{"formula": "Al9Ni2Ti", "sg": "No. 2", "xc": "BEEF-vdW", "remark": "doubtful: the cell and its end members may not have kept one structure", "energy of mixing from NiAl3 and TiAl3 in the C2/m structure [meV/atom]": 56.02}